Crystal; Symmetry; Case; Method; Result; experimental value
GaFrSi2O6; C2221; -; r2SCAN meta-GGA; "D_calc 4.31 g/cm³; energy relative to competing phases -37 meV per atom"; -
AcTe2Se; Cmcm; no spin; r²SCAN+rVV10; "D_calc 7.36 g/cm³; E_coh 4.36 eV per atom; electronic density of states at the Fermi level N(E_F) 0.162 per eV per atom"; -
Cs2SiOS2; C2/m; -; r²SCAN+rVV10; "D_calc 3.48 g/cm³; energy relative to competing phases 47 meV per atom; E_coh 4.35 eV per atom"; -
NaSn2As3O12; R-3c; -; r²SCAN+rVV10; "D_calc 4.25 g/cm³; energy relative to competing phases 11 meV per atom; E_coh 4.48 eV per atom"; -
CsPN2; Cmce; -; r2SCAN meta-GGA; "D_calc 4.38 g/cm³; energy relative to competing phases 27 meV per atom; E_coh 4.07 eV per atom"; -
PtZrSi; Pnma; -; DFT (PBEsol); "D_calc 10.84 g/cm³; electronic density of states at the Fermi level N(E_F) 0.11 per eV per atom"; -
BaCa3Rh3H12; R-3m; -; DFT (PBEsol); "D_calc 4.78 g/cm³; electronic density of states at the Fermi level N(E_F) 0.15 per eV per atom"; -
ε-iron(III) oxide-hydroxide; -; -; r²SCAN+U; "D_calc 4.43 g/cm³; energy relative to competing phases 6 meV per atom"; FeO(OH) (orthorhombic): density 4.28 g/cm³
lead metastannate; R3c; -; r2SCAN meta-GGA; "D_calc 9.09 g/cm³; energy relative to competing phases 59 meV per atom"; PbSnO3 (phase not stated): density 8.1 g/cm³
Bi2LaTe; Cmcm; -; r²SCAN+rVV10; "D_calc 8.46 g/cm³; energy relative to competing phases 144 meV per atom; E_coh 3.89 eV per atom; electronic density of states at the Fermi level N(E_F) 0.33 per eV per atom"; -
Al6B19O30N5; Cm; -; r2SCAN meta-GGA; "D_calc 3.29 g/cm³; energy relative to competing phases 42 meV per atom; E_coh 6.66 eV per atom"; -
PdLa; Cmcm; -; r2SCAN meta-GGA; "D_calc 7.95 g/cm³; energy relative to competing phases -59 meV per atom; E_coh 4.86 eV per atom; electronic density of states at the Fermi level N(E_F) 0.71 per eV per atom"; -
ScAgP2S6; P-31c; -; r²SCAN+rVV10; "D_calc 3.18 g/cm³; energy relative to competing phases -38 meV per atom; E_coh 4.08 eV per atom"; -
caesium hexafluorohafnate; P-3m1; -; rev-vdW-DF2; "D_calc 5.27 g/cm³; energy relative to competing phases -46 meV per atom"; -
Tl5Ca3Sb; P63/mcm; -; r2SCAN meta-GGA; "D_calc 7.82 g/cm³; energy relative to competing phases 130 meV per atom; E_coh 2.53 eV per atom; electronic density of states at the Fermi level N(E_F) 0.42 per eV per atom"; -
ZnPdRh2Li2; P-6m2; -; r2SCAN meta-GGA; "D_calc 8.03 g/cm³; energy relative to competing phases 79 meV per atom; E_coh 3.55 eV per atom; electronic density of states at the Fermi level N(E_F) 0.47 per eV per atom"; -
Ta3Ba4LiO12; R3m; -; r2SCAN meta-GGA; "D_calc 7.66 g/cm³; energy relative to competing phases 44 meV per atom; E_coh 6.59 eV per atom"; -
MgSe2; Pnnm; -; r²SCAN+rVV10; "D_calc 4.40 g/cm³; energy relative to competing phases 44 meV per atom; E_coh 3.37 eV per atom"; -
ZnAl2S4; I-42m; -; r2SCAN meta-GGA; "D_calc 2.84 g/cm³; energy relative to competing phases 15 meV per atom; E_coh 4.11 eV per atom"; ZnAl2S4 (P63mc): density 2.6 g/cm³
Os5Re4Zr3; P3m1; -; r2SCAN meta-GGA; "D_calc 16.53 g/cm³; energy relative to competing phases 159 meV per atom; E_coh 7.52 eV per atom; electronic density of states at the Fermi level N(E_F) 0.85 per eV per atom"; -
CaZnGa; P-6m2; -; r2SCAN meta-GGA; "D_calc 4.59 g/cm³; energy relative to competing phases 17 meV per atom; E_coh 2.60 eV per atom; electronic density of states at the Fermi level N(E_F) 0.38 per eV per atom"; -
CaNb2O4; Pbcm; -; r2SCAN meta-GGA; "D_calc 5.48 g/cm³; energy relative to competing phases -81 meV per atom; E_coh 6.69 eV per atom"; -
Pd2Sr2GeP; P-6m2; -; DFT (PBEsol); "D_calc 6.01 g/cm³; electronic density of states at the Fermi level N(E_F) 0.68 per eV per atom"; -
lithium aluminum molybdate; C2; -; r2SCAN meta-GGA; "D_calc 2.13 g/cm³; energy relative to competing phases 52 meV per atom; E_coh 5.63 eV per atom"; LiAlMo2O8 (P-1): density 3.9 g/cm³ (single crystal)